According to r²SCAN+rVV10, BeIn2Se4 [I-42m] (at 600 K) has a phonon frequency below which 50% of the heat is carried of 35 cm^-1 and a phonon frequency below which 90% of the heat is carried of 66 cm^-1.

According to r²SCAN+rVV10, MgZnSn2As4 [I-4] (at 600 K) has a phonon frequency below which 50% of the heat is carried of 36 cm^-1 and a phonon frequency below which 90% of the heat is carried of 86 cm^-1.

According to r²SCAN, Cu3 S2 Se2 V1 [Cmm2] (600 K) has a phonon frequency below which 50% of the heat is carried of 41 cm^-1 and a phonon frequency below which 90% of the heat is carried of 71 cm^-1.

According to r²SCAN+rVV10, Ag1 Ga1 S4 Sn1 [I-4] (600 K) has a phonon frequency below which 50% of the heat is carried of 28 cm^-1 and a phonon frequency below which 90% of the heat is carried of 79 cm^-1.

At the r²SCAN level, Ba2 C6 Ca1 N6 O6 [R-3] (300 K) shows a phonon frequency below which 50% of the heat is carried of 46 cm^-1 and a phonon frequency below which 90% of the heat is carried of 132 cm^-1.

At the r²SCAN+U level, Bi2 Mn1 Ni1 O6 [C2/c] (300 K) shows a phonon frequency below which 50% of the heat is carried of 43 cm^-1 and a phonon frequency below which 90% of the heat is carried of 203 cm^-1.

According to r²SCAN, Ag1 O6 Sb1 Te1 [P-31c] (600 K) has a phonon frequency below which 50% of the heat is carried of 135 cm^-1 and a phonon frequency below which 90% of the heat is carried of 310 cm^-1.

At the r²SCAN level, Hf1 O6 Pd1 Sr2 [P2_1/c] (600 K) shows a phonon frequency below which 50% of the heat is carried of 64 cm^-1 and a phonon frequency below which 90% of the heat is carried of 355 cm^-1.

According to r²SCAN, Ir2 S4 Zn1 [Fd-3m] (300 K) has a phonon frequency below which 50% of the heat is carried of 59 cm^-1 and a phonon frequency below which 90% of the heat is carried of 101 cm^-1.

At the r²SCAN level, RbSmO2 [R-3m] (at 600 K) shows a phonon frequency below which 50% of the heat is carried of 82 cm^-1 and a phonon frequency below which 90% of the heat is carried of 169 cm^-1.

According to r²SCAN, ordered BaHf0.5Zr0.5N2 [P4mm] (600 K) has a phonon frequency below which 50% of the heat is carried of 74 cm^-1 and a phonon frequency below which 90% of the heat is carried of 471 cm^-1.

At the r²SCAN+U level, Co1 Ga1 Mg1 O4 [P4_122] (600 K) shows a phonon frequency below which 50% of the heat is carried of 95 cm^-1 and a phonon frequency below which 90% of the heat is carried of 198 cm^-1.